Calculated properties

Formula; Space group; System; Method; Remark; CBM effective mass [m0]
rocksalt rubidium bromide; Fm-3m; (110) biaxial strain, ε_∥ = +3%, ε_⊥ = 0; LDA; -; 0.34
rhombohedral AgSbTi2O6; R3; (0001) biaxial strain, ε_∥ = -2.25%, ε_⊥ = 0; LDA+U; doubtful: it relaxed to a cell whose proportions differ from the given one's by over 8%; 1.13
In2AlGaSe6; P1; -; PBE; -; 0.15
rhombohedral Sc2InAlO6; R3; -; r2SCAN; -; 0.52
InGaSSe; -; isolated sheet, biaxially strained in plane by +0.5%; LDA; -; 0.19
BiSbSe2Cl2; P21/m; -; PBE+D3(BJ); -; 0.31
hexagonal NaLiS2; P63/mmc; -; LDA; -; 0.95
tetragonal PbSi2N4; I-42d; -; PBE; -; 0.27
tetragonal Cd4CF4; I4/mmm; -; PBE; -; 0.20
cubic nickel germanate; Fd-3m; -; PBEsol; -; 0.73
hexagonal InScO3; P63/mmc; same cell size and shape as InGaO3; PBEsol; -; 0.32
B3 beryllium sulfide; -; -; PBE; doubtful: the result may have an error that comes from the set-up or the analysis; 0.37
trigonal W4Se7Te; P3m1; +3% (0001) biaxial strain; PBE+D3(BJ); -; 0.45
monoclinic In3Ga2AlP6; Cm; -; r2SCAN; -; 0.14
monoclinic GeSiAs2O; Cc; -2.4% (100) biaxial strain; PBEsol; -; 0.31
rhombohedral Li2VNbO6; R3; -; PBEsol; doubtful; 2.01
monoclinic CdSnBr4; C2/m; -; GLLB-SC; -; 0.65
TaPV2O10; Pm; -; PBE; doubtful; 4.56
monoclinic Ge2SnSiO8; Pm; -; PBEsol; -; 0.25
trigonal Al4SeS3; P3m1; same cell size and shape as Ga4SeS3; PBE+D3(BJ); -; 0.47
orthorhombic MgTeO4; Cmcm; -; LDA; -; 0.38
cubic Sr2HfZrO6; Fm-3m; -; PBE; -; 0.50
tetragonal PbAl2HfO6; I-42m; -; mBJ; -; 1.12
cubic potassium selenide; Fm-3m; same cell size and shape as K2Te; PBE; -; 0.33
LuAlO3; R3c; -; rSCAN; -; 0.41
antarcticite (CaH12O6Cl2); -; -; LDA; -; 0.44
tetragonal hafnium germanate; P-4m2; -; revPBE; -; 0.25
monoclinic La3Al3N2O6; Cm; +3% uniaxial deformation along [010]; PBEsol; -; 0.46
tetragonal aluminum phosphate; I-4; -1.5% (001) biaxial strain; LDA; -; 0.56
tetragonal Cs2LiGaCl6; P4/mmm; -; PBEsol; -; 0.62
orthorhombic H2Cd2SiO5; Imm2; same cell size and shape as H2Zn2SiO5; PBEsol; -; 0.39
Al3As2Sb; Imm2; -; rev-vdW-DF2; -; 0.34